[r2SCAN] Mo3OsPt2 [P21/m]: net magnetic moment = 0.00 μB per atom
[r2SCAN] Hf3Co2CuInSb2 [Imm2], (100) surface, no spin: surface energy = 1.90 J/m²
[r2SCAN] Fe1 Ge3 Ru1 [P-4c2], (110) face (remark: may be polar): surface energy = 1.48 J/m²
[HSE06] Al1 K1 Sb4 [Pnma]: formation energy = -0.30 eV per atom
[r2SCAN+rVV10] MgSnO2(OH)2 [Pm], (001) surface (remark: may be polar): surface energy = 1.23 J/m²
[HSE06 with spin-orbit coupling] S1 Se8 [C2]: calculated band gap = 1.99 eV
[r2SCAN+rVV10] Al2 As1 In1 Mg1 Se4 [P1]: density = 4.17 g/cm³, energy above competing phases = 52 meV/atom, cohesive energy = 3.79 eV/atom
[HSE06] LAMOX [P1]: formation energy = -2.69 eV per atom
[r2SCAN] Li7Zn8N8 [F-43m]: shear modulus = 87 GPa, Young's modulus = 213 GPa
[r2SCAN] Ba1 Co1 Ga6 [P4/mmm]: formation energy = -0.32 eV per atom
[r2SCAN+rVV10] Nb5 S8 [C2/m] (remark: the magnetic order is undecided): net magnetic moment = 0.03 μB per atom
[r2SCAN] Ag1 Bi2 Cl8 Cu1 [P2/c], (110) face: surface energy = 0.12 J/m²